Computed values

When Ti at the Si position (TiSi) in 3C-carborundum (F-43m) (zero net charge) is calculated with r²SCAN, the titanium–carbon distance for the 4 closest carbon neighbors is 2.00 Å and the stretching force constant between titanium and each of its 4 nearest carbon atoms is 12.3 eV/Å².